Task: estimate the r2SCAN meta-GGA result for B at the coincidence interface of Mo(110) with β-Si3N4(0001) (one solute atom per 1.05 nm², matched at 15:2 surface cells, rotated by 19.5°, Si3N4 strained by 3.6% and 1.5%) (remark: this method missed its lab check; an idealized interface, with no sites tried inside the Si3N4; the fracture surfaces are metastable; the parted face has a broken bond, near which the guest sits; includes a transfer of charge that parted faces wouldn't have).
Answer: solute-induced change in the work of separation per solute atom in the Rice-Wang model, solute on the Si3N4 side after fracture (negative = embrittling) -1.19 eV and segregation-induced change in W_sep per unit area (solute staying on the Si3N4 fracture surface) -0.18 J m⁻²